Computed values

1. gaseous HfCl3Br, name: bromotrichlorohafnium: r²SCAN-D4//ωB97X-D3(BJ) (remark: not checked against measurements) vertical ionisation energy (VIE) 10.76 eV, IP_ad 10.74 eV, VEA 0.56 eV, adiabatic EA 1.16 eV, E(neutral) − E(anion) at the anion's equilibrium geometry 2.29 eV
2. gaseous NbO2Br, name: bromodioxoniobium: r²SCAN-D4//ωB97X-D3(BJ) (remark: not checked against measurements) vertical ionisation energy (VIE) 10.58 eV, IP_ad 10.37 eV, VEA 2.25 eV, adiabatic EA 2.46 eV, E(neutral) − E(anion) at the anion's equilibrium geometry 2.59 eV
3. gaseous AsH2(OEt), name: ethoxyarsine: PBE0-D3(BJ)//ωB97X-D3(BJ) (remark: not checked against measurements) vertical ionisation energy (VIE) 9.94 eV, IP_ad 8.92 eV
4. gaseous WF3, name: tungsten trifluoride: r²SCAN-D4//ωB97X-D3(BJ) (remark: not checked against measurements; a ground state's spin is unsure) vertical ionisation energy (VIE) 8.92 eV, VEA 1.10 eV, adiabatic EA 1.11 eV
5. gaseous Ir(CO)2(NO), name: dicarbonyl(nitrosyl)iridium: B2GP-PLYP-D3(BJ)//ωB97X-D3(BJ) (remark: not checked against measurements; spin-contaminated) vertical ionisation energy (VIE) 9.38 eV, VEA 1.77 eV, adiabatic EA 1.96 eV, E(neutral) − E(anion) at the anion's equilibrium geometry 2.18 eV
6. gaseous GaO(OH), name: hydroxooxogallium: B2GP-PLYP-D3(BJ)//ωB97X-D3(BJ) (remark: not checked against measurements) vertical ionisation energy (VIE) 10.29 eV, IP_ad 10.06 eV, VEA 0.57 eV, adiabatic EA 1.17 eV
7. gaseous WF3Cl3, name: trichlorotrifluorotungsten: ωB97M-V//ωB97X-D3(BJ) (remark: not checked against measurements) vertical ionisation energy (VIE) 11.82 eV, IP_ad 10.78 eV, VEA 3.88 eV, adiabatic EA 4.17 eV, E(neutral) − E(anion) at the anion's equilibrium geometry 4.47 eV
8. gaseous Mo(NtBu)2Cl, name: bis(tert-butylimido)chloromolybdenum: ωB97M-V//ωB97X-D3(BJ) (remark: not checked against measurements) vertical ionisation energy (VIE) 7.84 eV, IP_ad 7.39 eV, VEA 1.55 eV, adiabatic EA 1.75 eV, E(neutral) − E(anion) at the anion's equilibrium geometry 1.76 eV
9. gaseous SnBr3, name: tin tribromide: B2GP-PLYP-D3(BJ)//ωB97X-D3(BJ) (remark: not checked against measurements) vertical ionisation energy (VIE) 9.00 eV, IP_ad 8.23 eV, VEA 3.31 eV, adiabatic EA 4.04 eV, E(neutral) − E(anion) at the anion's equilibrium geometry 4.40 eV
10. gaseous PdF3, name: palladium trifluoride: ωB97M-V//ωB97X-D3(BJ) (remark: not checked against measurements; the double hybrid and the other functionals disagree) vertical ionisation energy (VIE) 12.78 eV
11. gaseous Si(CH2tBu)(OMe)3, name: trimethoxy(neopentyl)silane: B2GP-PLYP-D3(BJ)//ωB97X-D3(BJ) (remark: not checked against measurements) vertical ionisation energy (VIE) 9.70 eV, IP_ad 8.78 eV
12. gaseous Mo(EtCp)(CO)2, name: dicarbonyl(ethylcyclopentadienyl)molybdenum: PBE0-D3(BJ)//ωB97X-D3(BJ) vertical ionisation energy (VIE) 7.02 eV
13. gaseous GeF4(SMe2), name: (dimethyl sulfide)tetrafluorogermanium: r²SCAN-D4//ωB97X-D3(BJ) (remark: not checked against measurements) vertical ionisation energy (VIE) 10.25 eV, adiabatic ionization energy (AIE) with the cation as a loose complex of fragments 8.76 eV, AEA (anion consists of loosely bound fragments) 1.34 eV, vertical detachment energy of the anion (weakly bound fragments) 3.71 eV
14. gaseous RhOBr, name: bromooxorhodium: ωB97M-V//ωB97X-D3(BJ) (remark: not checked against measurements; spin-contaminated) vertical ionisation energy (VIE) 9.88 eV
15. gaseous Al(NH2)3, name: triamidoaluminium: CCSD(T)//ωB97X-D3(BJ) vertical ionisation energy (VIE) 9.42 eV
16. gaseous Co(allyl)(CO), name: (allyl)(carbonyl)cobalt: B2GP-PLYP-D3(BJ)//ωB97X-D3(BJ) (remark: not checked against measurements) vertical ionisation energy (VIE) 7.22 eV, IP_ad 7.09 eV